Computed values

NH* on Al-terminated γ-TiAl(110), surface cell area 1.37 nm²; optB88-vdW//rev-vdW-DF2 (remark: not checked against measurements; the surface itself rearranges); average formation energy per adsorbed species at 13.1 per square nanometre, relative to NH3 and H2 in the gas phase: -0.99 eV; average formation energy per adsorbed species at 17.5 per square nanometre, relative to NH3 and H2 in the gas phase: -0.86 eV
amorphous oxide with a metal composition of In:Ga:Zn = 1:1:4, O atom (neighbours Zn at 1.93 Å (which has 2 O), Zn at 2.05 Å (4 O), In at 2.14 Å (5 O), In at 2.15 Å (5 O); 3.14 Å from the defect) at an O vacancy (charge 0; the missing O was bonded to 1 In and 3 Zn; nearest metals Zn at 1.5 Å, Zn at 1.7 Å, Zn at 1.8 Å, In at 2.3 Å and Zn at 3.3 Å), 1 eV broadening, energies calibrated against the measured ZnO peak; r²SCAN with half a core hole (remark: such values missed their lab check; a learned potential made the glass); rising-edge energy at 0.25 Mb in the O K-edge absorption spectrum: 531.42 eV; centroid energy of the O K-edge absorption spectrum between 528 and 548 eV: 538.86 eV; location of the 1st of 3 maxima in the O K-edge absorption cross-section: 533.4 eV; O K-edge NEXAFS peak energy (2nd peak out of 3): 538.5 eV; position of the 3rd of 3 oxygen K-edge X-ray absorption peaks: 545.4 eV
gaseous InH2(OEt), name: ethoxodihydridoindium; ωB97M-V without VV10//ωB97X-D3(BJ); permanent dipole moment (PDM): 1.54 D
HfSiO4 on Si(001), O atom (bonded to 2 Si at 1.63 to 1.64 Å with an angle of 145°; 4.1 Å from the defect's centre; 0.1 Å into the Si from the interface) at a Si dangling bond (backed by three Si) (charge +1; 1.0 Å into the Si from the interface) in a stack; HSE06 ΔSCF (remark: atoms' shifts narrowly missed their lab check; one small model of the interface); ΔE_B(O 1s) relative to the same atom in the defect-free system: 0.39 eV
GaN in #186, B4 structure, fully relaxed (pure) shear in the (0001)[2-1-10] system; DFT-PBEsol; true shear stress τ at γ = 21%: 15.8 GPa; true shear stress τ at γ = 24.5%: 17.1 GPa; true shear stress τ at γ = 28%: 17.9 GPa; true shear stress τ at γ = 31.5%: 17.9 GPa; true shear stress τ at γ = 33.2%: 17.7 GPa; true shear stress τ at γ = 35%: 17.2 GPa
amorphous In-Ga-Zn oxide (In:Ga:Zn = 1:4:1), Ga atom (bonded to 6 O; 3.86 Å from the defect) at interstitial H (charge -1; as a hydroxyl; nearest metals Ga at 2.4 Å, Zn at 2.5 Å, Zn at 2.5 Å, Ga at 2.8 Å and In at 3.0 Å); LAK on r²SCAN geometries (remark: such values missed their lab check; a learned potential made the glass; it may ionize in a larger cell; metals trap two of the electrons, and in HSE06 such forms are almost never as stable as charge +1); ⁷¹Ga quadrupole coupling C_Q (eQV_zz/h): -7.7 MHz
clean Cu(111), one impact of a neutral 25 eV H atom, normal incidence, impact parameters 0.71 and 1.90 Å to two top-layer Cu atoms, slab at 0 K, depth measured from the topmost host atom, positive inward; r²SCAN molecular dynamics (remark: the total energy wasn't well conserved; one trajectory, not a mean; leaves out the loss to the electrons, which may be larger); lattice kinetic energy of the slab at time 5.7 fs: 0.26 eV; lattice kinetic energy of the slab at time 6.6 fs: 0.26 eV; lattice kinetic energy of the slab at time 12 fs: 0.29 eV; lattice kinetic energy of the slab at time 16.8 fs: 0.54 eV; lattice kinetic energy of the slab at time 21.7 fs: 0.98 eV; lattice kinetic energy of the slab at time 23.5 fs: 1.12 eV
SiMe3(NHSiMe3) adsorbed on Ir(111), with a quarter layer of O in fcc hollows (2×2), coverage 0.98 × 10¹⁴ cm⁻², molecular state; vdW-DF2 (remark: not checked against measurements); adsorption energy E_ads (negative = exothermic): -0.83 eV
an isolated pair of neutral Ta and Re atoms, lowest electronic state found, relative to the separate atoms; scalar-relativistic r²SCAN (remark: not checked against measurements); interatomic potential at 1 Å: 262.6 eV
gaseous SeMe(vinyl)⁻, doublet, in loosely held pieces, anion of: methyl(vinyl)selenium; ωB97X-D3(BJ) (remark: the ion is at best metastable); net Hirshfeld charge on the Se atom: -0.58 e; Hirshfeld atomic spin population of selenium: 0.00
clean Si(001)-(2×1) surface, band of the rock of SiH2 bonded to C and Ge (mixed with the rock of CH3 bonded to Si; one mode per cell) at the reacting site after the step SiH3CH3(g) → SiH2CH3* + H* (at neighbouring atoms of two dimers in one row (bare Si and bare Ge)), cell area 2.4 nm²; DFT-PBEsol (remark: not checked against measurements; the product may have lower forms); I_IR per cell (E ⊥ surface): 0.0 km/mol
gas-phase dissociative electron attachment e⁻ + NsBu2 → CH3CH2CH(CH3)N⁻ + CH3CHCH2CH3, parent molecule: di-sec-butylaminyl radical; CCSD(T)//ωB97X-D3(BJ) (remark: not checked against measurements); E_th (thermochemical, 0 K): 2.82 eV